DFT results

* tetragonal Al<sub>4</sub>CoRu<sub>3</sub> in No. 139, biaxially strained by +1% in the (110) plane: PBEsol density of states within about 0.2 eV of the Fermi level 0.676 states/eV per atom, energy relative to the unstrained cell 2.747 meV/atom, mean in-plane stress, positive in tension 3.539 GPa
* monoclinic C<sub>30</sub>H<sub>18</sub> in No. 14, pressure: 6 GPa: rVV10 (remark: doubtful: the cell isn't fully relaxed) hole mass (harmonic mean over directions) 0.782 m_e
* tetragonal SnCu<sub>3</sub>Pd<sub>4</sub> in No. 139: r2SCAN density 10.66 g/cm³, mean distance to the nearest neighbour 2.619 Å, lattice constant a 4.421 Å, lattice constant c 11.71 Å, mean distance from the Sn site to its 14 nearest neighbours 2.849 Å
* SnBi2HfO6 in R3: r2SCANh computed band gap 2.45 eV
* trigonal Zn<sub>3</sub>CdS<sub>3</sub>Se in No. 156: LDA formation energy -0.76 eV/atom
* cubic Ni<sub>7</sub>V in No. 225, biaxially strained by +3% in the (001) plane: AM05+SOC net magnetic moment 0.17 μB/atom
* rutile-type ZrO2 in P42/mnm: r2SCAN energy relative to the Pbcn structure 21.11 meV/atom
* EuLiP in P63/mmc: SCAN+rVV10 computed band gap 0.00 eV
* rhombohedral CoMoV<sub>3</sub>Ti<sub>3</sub> in No. 148: LDA density of states within about 0.4 eV of the Fermi level 1.226 states/eV per atom
* hexagonal Al<sub>3</sub>InS<sub>4</sub> in No. 186: MS1 computed band gap 1.92 eV
* Fe3AlInSi3 in P-1, -2% biaxial strain in the (001) plane: PBEsol computed band gap 0.00 eV
* tetragonal SnC<sub>2</sub>Si<sub>13</sub> in No. 111: PBEsol density of states within about 0.4 eV of the Fermi level 0.158 states/eV per atom, shear modulus (Hill average) 60.70 GPa, Young's modulus (Hill average) 152.3 GPa, elastic constant C11 166.5 GPa, elastic constant C12 73.14 GPa, elastic constant C13 72.26 GPa
* orthorhombic GaInPAs in No. 25, biaxially strained by +0.8% in the (001) plane: PET-OMAD-S (machine-learned potential) energy relative to the unstrained cell 0.855 meV/atom, mean in-plane stress, positive in tension 0.699 GPa
* InAlPAs in P3m1, +3% uniaxial strain along [1-100]: HSE06 lattice constant a 4.153 Å, lattice constant c 6.701 Å, density 4.192 g/cm³, mean distance to the nearest neighbour 2.482 Å, shortest distance from As to its first shell of neighbours 2.455 Å, longest distance from As to its first shell of neighbours 2.587 Å
* cubic Fe<sub>3</sub>Si in No. 225: PBEsol+DMFT largest lasting moment of a d shell in the paramagnet 2.356 μB, largest instantaneous moment of a d shell 2.617 μB
* cubic SnPtY in No. 216: PBEsol bulk modulus 104 GPa
* Al8N7As in Fmm2: r2SCAN formation energy -1.35 eV/atom
* monoclinic TaHfS₂Se₂ in C2/m: rev-vdW-DF2 volume 22.0 Å³/atom
* monoclinic SnHgAg<sub>2</sub>S<sub>2</sub>Se<sub>2</sub> in No. 5: r2SCAN+D3(BJ) onset of strong absorption (10 per μm) 1.564 eV, reflectance at 589 nm 25.99 %, refractive index at 589 nm 2.803, extinction coefficient at 589 nm 0.829, refractive index at 193 nm 2.103, extinction coefficient at 193 nm 1.616
* CuAuLi8 in I41/a, +1% biaxial strain in the (001) plane: HSE12s computed band gap 0.00 eV
* hexagonal CoHf<sub>6</sub>Te<sub>2</sub> in No. 189: PBEsol (remark: without LO-TO splitting) highest zone-center phonon frequency 215 cm-1
* Cd3SbCl3 in Pm-3m, on the lattice of Cd3SbBr3: SCAN computed band gap 0.00 eV
* tetragonal PbGeP<sub>2</sub> in No. 122, at the lattice parameters of CdGeP<sub>2</sub>: PBEsol density of states within about 0.2 eV of the Fermi level 0.371 states/eV per atom
* monoclinic C<sub>10</sub>H<sub>2</sub>Cl<sub>2</sub>O<sub>2</sub>S<sub>2</sub> in No. 14, pressure: 8 GPa: HSE06+D3(BJ) computed smallest direct gap 0.779 eV
* orthorhombic Sn<sub>3</sub>Nb<sub>2</sub>Ge in No. 43: PET-MAD-S 1.6 (machine-learned potential) shear modulus (Hill average) 26.59 GPa, Young's modulus (Hill average) 73.55 GPa, Poisson's ratio (Hill average) 0.383, longitudinal speed of sound in a polycrystal 4.195 km/s, transverse speed of sound in a polycrystal 1.826 km/s, elastic Debye temperature 221.4 K
* tetragonal AgWHf in No. 129: r2SCAN computed band gap 0.00 eV
* tetragonal Pt<sub>2</sub>ScY in No. 123: PBEsol density of states within about 0.2 eV of the Fermi level 0.603 states/eV per atom, mean Fermi velocity 6.307 10⁵ m/s, shear modulus (Hill average) 40.92 GPa, Young's modulus (Hill average) 111.5 GPa, elastic constant C11 173.7 GPa, elastic constant C12 110.7 GPa
* CTe2 in Ibam: PET-OMAD-S+D3(BJ) (machine-learned potential) (remark: doubtful: it relaxed to a cell whose proportions differ from the given one's by over 8%) bulk modulus 15 GPa
* monoclinic CdLi<sub>2</sub>SiS<sub>2</sub>Se<sub>2</sub> in No. 9, biaxially strained by -1.5% in the (001) plane: CHGNet 0.3.0 (machine-learned potential) energy relative to the unstrained cell 0.937 meV/atom, mean in-plane stress, positive in tension -0.452 GPa
* MgZn7O8 in Cm, +0.8% biaxial strain in the (100) plane: r2SCAN hole mass (harmonic mean over directions) 0.702 m_e, energy relative to the unstrained cell 0.858 meV/atom, mean in-plane stress, positive in tension 1.464 GPa
* orthorhombic Pd<sub>4</sub>W<sub>3</sub>V<sub>5</sub> in No. 44: PET-OMat-S (machine-learned potential) bulk modulus 199 GPa
* Mg3V2S8 in R-3m: PET-OMAD-S (machine-learned potential) volume 21.1 Å³/atom